1. (010) Al1 Ga4 P3 Sb2 surface [Cm], thickness t = 4.0 Å: optPBE-vdW electron affinity 3.79 eV
2. (11-20) Au1 N1 Sr2 surface [R-3m], thickness t = 3.8 Å: DFT-PBEsol ionization energy 2.73 eV
3. (110) Al1 Cr5 surface [P4/mmm], thickness t = 8.1 Å: DFT-PBEsol (remark: doubtful) net magnetic moment 0.30 μB/atom
4. Ti3Co2Ga3 [P31m], neutral Co vacancy, 24-atom cell, from the pure elements: MACE-MPA-0 (machine-learned potential) formation energy 1.19 eV
5. (001) K2NiF4-type Sr$_2$CrO$_4$ surface, thickness t = 12.6 Å: DFT (LDA) density of states within about 0.2 eV of the Fermi level 0.410 states/eV per atom, spin polarisation near the Fermi level 87.34 %, largest spin moment on one atom 1.589 μB
6. beta-RbCrCl$_3$ [C2/m]: DFT-PBEsol (remark: not the ground state) net magnetic moment 0.80 μB/atom
7. CuInHfO4 [Pmc21], neutral Hf vacancy, 28-atom cell: HSEsol density of states within about 0.4 eV of the Fermi level 0.041 states/eV per atom
8. As2 In4 N1 P1 [P-42m]: HSE12s density of states within about 0.4 eV of the Fermi level 0.090 states/eV per atom
9. RuB [Immm], (010) surface, 9.8 Å film: DFT-r2SCAN mean distance to the nearest neighbour 1.935 Å, distance between the film's outermost nuclei 8.931 Å, shortest distance between two atoms 1.722 Å
10. (100) Cu1 Ge2 Mn1 Sr1 surface [I-4m2], thickness t = 4.2 Å: DFT-r2SCAN calculated band gap 0.00 eV
11. Nb4Fe2NiPtSn4 [I-4]: DFT-HSE06 density 9.332 g/cm³, mean distance to the nearest neighbour 2.545 Å, lattice constant a 6.003 Å, lattice constant c 11.97 Å, mean distance from Pt to its 8 nearest neighbours 2.664 Å, mean distance from Ni to its 8 nearest neighbours 2.597 Å
12. Mo3 Nb2 Si10 [Fmmm]: r²SCAN+SOC density of states within about 0.4 eV of the Fermi level 0.228 states/eV per atom
13. As2 Ga3 Sb1 [P-4m2], Sb-site Te, 1 in every 4 substituted: MS1 calculated gap between filled and empty levels 0.000 eV
14. Sn1 Te2 Zn1 [P6$_3$mc]: rVV10 lowest optical phonon at the zone centre (negative if imaginary) 13.83 cm⁻¹
15. (11-20) In5 Sr1 surface [P6/mmm], thickness t = 10.3 Å: DFT-PBEsol (remark: doubtful) density of states within about 0.2 eV of the Fermi level 0.534 states/eV per atom
16. (11-20) Ag1 La1 Pb1 surface [P6$_3$mc], thickness t = 9.7 Å: DFT (LDA) (remark: doubtful: it includes the strain energy of another functional's geometry) surface energy 1.14 J/m2
17. C1 F1 K1 Mn1 O3 [P-6c2], neutral K-site vacancy, 42-atom supercell: DFT-PBEsol (remark: not the ground state) calculated widest gap near the Fermi level 1.428 eV, calculated gap between filled and empty levels 0.000 eV
18. Co2 Mo3 Ru1 Si3 [P3m1]: r²SCAN+rVV10 density of states within about 0.2 eV of the Fermi level 0.593 states/eV per atom
19. full-Heusler FeCo$_2$Ga, Ga-site Nb, 1 in every 8 substituted: MACE-MPA-0 (machine-learned potential) substitution energy 1.25 eV
20. (110) Mo1 Ti1 V2 surface [F-43m], thickness t = 8.6 Å: mBEEF work function 4.56 eV
21. Au2 Cu1 Pd5 [I4/mmm], neutral Cu-site vacancy, 32-atom supercell: DFT-HSE06 density of states within about 0.4 eV of the Fermi level 0.599 states/eV per atom
22. Hf1 Pd5 Zn1 [P4/mmm], neutral Hf-site vacancy, 28-atom supercell: DFT-HSE06 density of states within about 0.4 eV of the Fermi level 0.362 states/eV per atom
23. Cu3 La2 Sn4 Zn1 [P-4m2]: DFT-r2SCAN density of states within about 0.4 eV of the Fermi level 0.280 states/eV per atom
24. ScCu2O4 [I41/a]: PBEsol+DMFT largest lasting moment of a d shell in the paramagnet 0.331 μB, largest instantaneous moment of a d shell 0.861 μB
25. (110) Ag1 Pd2 W1 surface [P4/mmm], thickness t = 3.9 Å: SevenNet-l3i5 (machine-learned potential) surface energy 1.39 J/m2
26. Mo2 S3 Te1 [P2/m], nanosheet, thickness of 3 layers: rVV10 calculated smallest direct gap 1.196 eV
27. C1 N4 Ti3 V2 [I4mm], neutral vanadium-site vacancy (next to 6 N), 50-atom supercell: DFT-r2SCAN mean outward shift of the defect site's first shell of neighbours 0.056 Å, largest shift of a host atom 0.150 Å
28. Ti2 V13 W12 [I4/mmm], closely spaced impurity pair: DFT-r2SCAN lattice constant a 9.234 Å, lattice constant c 9.267 Å, shortest distance between the two Ti atoms 3.081 Å
29. tetragonal ZrOS [P4/nmm], neutral Zr-site vacancy, 24-atom supercell: DFT-r2SCAN (remark: doubtful: the moment doesn't fit the electron count, so bands are partly filled on this k-mesh) net spin moment of the cell 0.733 μB, largest spin moment on one atom 0.432 μB
30. (10-10) Ge2 Mn6 P1 surface [P-62m], thickness t = 21.9 Å: DFT-r2SCAN mean distance to the nearest neighbour 2.412 Å, distance between the film's outermost nuclei 20.66 Å, shortest distance between two atoms 2.294 Å
31. Mo2 Nb3 Si4 V1 [Amm2]: r²SCAN-L (remark: doubtful: it includes the strain energy of another functional's geometry) energy of mixing from Nb2MoSi2 and V2MoSi2 in the P4/mbm structure 12.82 meV/atom
32. Cu2 Ge1 S1 Se2 [Cmc2$_1$]: r²SCAN+rVV10 formation energy -0.32 eV/atom